First-principles data

At the r²SCAN+rVV10 level, Ca2TeSe in R-3m shows a tellurium 5s occupation number per atom of 1.8, a VBM-referenced center of mass of the occupied Te 5s partial DOS of -10.06 eV, a tellurium 5p occupation number per atom of 5.4, a VBM-referenced center of mass of the occupied Te 5p partial DOS of -1.59 eV, a selenium 4p occupation number per atom of 5.4 and a VBM-referenced center of mass of the occupied Se 4p partial DOS of -2.19 eV.
At the r²SCAN+rVV10 level, C$_{16}$H$_{12}$MnN$_8$ in C2/c, monoclinic shows a formation energy from the elements of 0.03 eV/atom.
At the r²SCAN level, ZrNi$_6$Al in P4/mmm, tetragonal shows an average Bader volume of Zr of 11.8 Å³, an average Bader volume of Ni of 13.0 Å³ and an average Bader volume of Al of 5.3 Å³.
According to r²SCAN+rVV10, C$_{10}$H$_{12}$CuN$_4$O$_6$ in P-1, triclinic has an average Bader volume of Cu of 10.1 Å³, an average Bader volume of C of 8.1 Å³, an average Bader volume of O of 16.5 Å³, an average Bader volume of N of 13.4 Å³ and an average Bader volume of H of 3.9 Å³.
At the HSE06 level, MgNb$_2$O$_4$ in Pbcm, orthorhombic shows a calculated E$_{gap}$ of 2.01 eV.
According to r²SCAN, Ti$_2$SiN in P6$_3$/mmc, hexagonal has a Ti-3d N(E$_F$) per eV per Ti atom of 0.53, a Si-3p N(E$_F$) per eV per Si atom of 0.12 and a N-2p N(E$_F$) per eV per N atom of 0.049.
At the r²SCAN+rVV10 level, DyOI in P4/nmm, tetragonal shows an energy separation between the two highest valence bands of 0.00 eV.
At the r²SCAN level, SrTaO$_2$N in Ama2, orthorhombic shows an electric field gradient V$_{zz}$ at Ta of 14.3 ×10²¹ V/m², a Ta-site field-gradient asymmetry parameter of 0.38, a modulus of the tantalum nuclear quadrupole coupling e²Qq/h of 1093 MHz and a highest nuclear quadrupole resonance frequency of tantalum of 231 MHz.
At the r²SCAN level, Sc$_2$C in Fd-3m, cubic shows an imaginary part of the dielectric constant due to interband transitions at 3 eV of 4.9 and an imaginary part of the dielectric constant due to interband transitions at 5 eV of 8.4.
According to r²SCAN, MoMn$_5$Co$_6$ in Immm, orthorhombic has an average Mo Bader charge of 0.50 e, an average Mn Bader charge of 0.48 e and an average Co Bader charge of -0.48 e.
At the r²SCAN level, ScRhSb in Pnma, orthorhombic shows a calculated E$_{gap}$ of 0.00 eV.
According to r²SCAN, LiY$_5$S$_8$ in I-4, tetragonal has an electron effective mass m* of 0.76 m0.
According to r²SCAN+rVV10, C$_{17}$H$_{13}$NO$_3$ in P-1, triclinic has a shortest C–H distance of 1.08 angstrom, a shortest C–O distance of 1.20 angstrom, a shortest C–N distance of 1.29 angstrom and a d$_{NN}$(C–C) of 1.36 angstrom.
According to r²SCAN, LiPdPSe$_4$ in I4/mcm, tetragonal has a hole effective mass in the ab plane of 0.86 m0 and a m$_h$* along c of 1.5 m0.
According to r²SCAN, Ca$_2$ZrRh$_3$ in Cmmm, orthorhombic (remark: metallic, and in good metals electrons carry most of the heat) has a ratio of bulk modulus to shear modulus of 2.41, a longitudinal elastic wave velocity (v$_l$) of 4.61 km/s, a shear-wave speed c$_s$ of 2.38 km/s, a Debye-averaged speed of sound of 2.67 km/s, a Debye temperature of 298 K and a minimum phonon thermal conductivity of 0.74 W m⁻¹ K⁻¹.
According to r²SCAN, Mo3MnB4 in Pmm2 (remark: metallic, and in good metals electrons carry most of the heat) has a ratio of bulk modulus to shear modulus of 1.44, a longitudinal elastic wave velocity (v$_l$) of 8.32 km/s, a shear-wave speed c$_s$ of 5.00 km/s, a Debye-averaged speed of sound of 5.53 km/s, a Debye temperature of 766 K and a minimum phonon thermal conductivity of 2.2 W m⁻¹ K⁻¹.